First-principles data

Formula & Symmetry & Functional & Result \\
\hline
C6H8CdClO3P & C2/c & r2SCAN+rVV10 & shortest H–O distance 0.97 Å; shortest H–C distance 1.08 Å; dNN(C–C) 1.39 Å; shortest H–P distance 1.41 Å; shortest P–O distance 1.52 Å; shortest Cd–O distance 2.25 Å \\
TlBa2ReN4 & P2_1/m & r2SCAN & shortest Re–N distance 1.79 Å; shortest Tl–N distance 2.43 Å; shortest Ba–N distance 2.70 Å \\
Sc5MgPt6 & Immm & r2SCAN & shortest Sc–Pt distance 2.80 Å; shortest Mg–Pt distance 2.86 Å \\
Ba2Au2Ga & C2/m & r2SCAN & shortest Au–Ga distance 2.58 Å; shortest Ba–Au distance 3.36 Å; shortest Ba–Ga distance 3.43 Å \\
K2BaS12O12 & P2/c & r2SCAN & shortest S–O distance 1.45 Å; dNN(S–S) 2.04 Å; shortest K–O distance 2.70 Å; shortest Ba–O distance 2.72 Å \\
BaSr2Cu2 & P4/mbm & r2SCAN & dNN(Cu–Cu) 2.41 Å; shortest Sr–Cu distance 3.30 Å; shortest Ba–Cu distance 3.41 Å \\
AlB2-type HfB2 & P6/mmm & r2SCAN & dNN(B–B) 1.81 Å; shortest Hf–B distance 2.51 Å \\
V2Co & P42/mnm & r2SCAN & dNN(V–V) 2.27 Å; dNN(Co–Co) 2.36 Å \\